{"formula": "(10-11)-oriented Mg3In surface", "sg": "P6_3/mmc", "case": "top layer MgIn, then 2 Mg", "xc": "r2SCAN", "surface energy γ [J m⁻²]": 0.72}
{"formula": "Ba3SiO", "sg": "Pnma", "case": "(001) surface, ending in 2 Ba over Ba", "xc": "r2SCAN+rVV10", "surface energy γ [J m⁻²]": 0.61}
{"formula": "(0001)-oriented SrBi2O4 surface", "sg": "R-3m", "case": "top layer BiO, then O", "xc": "r2SCAN+rVV10", "surface energy γ [J m⁻²]": 0.15}
{"formula": "(100)-oriented Mn5Ga2B2 surface", "sg": "Cmce", "case": "top layer Ga, then 2 Mn", "xc": "r2SCAN", "surface energy γ [J m⁻²]": 1.81}
{"formula": "(10-10)-oriented niobium tin carbide MAX phase surface", "case": "top layer Sn (out of Nb2Sn), then 2 Nb (out of Nb2Sn) and 2 C", "xc": "r2SCAN", "surface energy γ [J m⁻²]": 1.65}
{"formula": "(100)-oriented Zr2CuSb3 surface", "sg": "P-4m2", "case": "top layer half a plane of ZrSb2, then ZrCuSb", "xc": "r2SCAN", "surface energy γ [J m⁻²]": 1.19}
{"formula": "FeAs2", "sg": "Pnnm", "case": "(010) surface, ending in As over Fe", "xc": "r2SCAN", "surface energy γ [J m⁻²]": 1.41}
{"formula": "(01-12)-oriented strontium orthoborate surface", "sg": "R-3c", "case": "top layer O, then Sr", "xc": "r2SCAN", "surface energy γ [J m⁻²]": 0.79}